Computed values

nickel monosilicide (Pnma, No. 62), randomly distributed substitutional Co on Ni sites, 3.1 defects per 100 lattice sites, i.e. 6% of the Ni sublattice by LDA on PBEsol geometries → density of states at the Fermi level 0.27 states/(eV atom)